Simulation summary

ordered Mg0.125Cd0.875Se0.375Te0.625 in #8 (+0.5% uniaxial strain along [010]) was studied in PET-OMAD-S (machine-learned potential), where its cell volume per atom equals 32 A^3/atom.